DFT results

Formula; Space group; Case; Theory; Remark; Result
Ga2AlNP2; No. 156; -; DFT-PBEsol; -; "elastic stiffness coefficient c44 47.75 GPa; VRH Poisson's ratio 0.289; empirically estimated Vickers hardness 7.311 GPa; longitudinal wave speed c_L in a polycrystal 6.439 km s⁻¹; polycrystalline shear wave velocity 3.509 km s⁻¹; Debye temperature (elastic) 452.6 K"
CrMo4; No. 166; -; HISS; -; atomic volume 15 Å^3/atom
ordered K0.4Na0.6H; No. 12; -; DFT-PBEsol; -; ΔH_f -0.2 eV/atom
ScHfN; No. 187; -; PET-OMAD-S (machine-learned potential); -; "shear modulus (VRH average) 68.63 GPa; Young's modulus E in the Hill approximation 173.3 GPa; elastic stiffness coefficient c11 271.8 GPa; elastic stiffness coefficient c12 79.72 GPa; elastic stiffness coefficient c13 47.66 GPa; elastic stiffness coefficient c33 215.7 GPa"
ZrIr2Pd; No. 123; -; HSE12s; -; lowest optical phonon frequency at Γ (imaginary shown as negative) 131.1 cm-1
HfTa2Nb3C6; P4/mmm; -; PBEsol+DMFT; -; theoretical bandgap energy 0.0 eV
RbSc2Cl7; No. 65; -1.5% (001) biaxial strain; DFT-PBEsol; -; ε_s 12
Ta2NbWRu2; No. 65; pressure: 10 GPa; DFT-r2SCAN; without LO-TO splitting; highest phonon wavenumber at q = 0 (without LO–TO splitting) 257 cm-1
Sc6Co3RuNi2; I4mm; -; DFT (LDA); doubtful: it includes the strain energy of another functional's geometry; ΔH_f -0.5 eV/atom
MgHgZn2Te4; No. 156; -; AM05; -; atomic volume 31 Å^3/atom
Mg3Cd3Se2Te4; No. 156; -; DFT-r2SCAN; -; theoretical minimum vertical band gap 1.482 eV
TiCrN; No. 129; -; DFT-PBEsol; -; atomic volume 10 Å^3/atom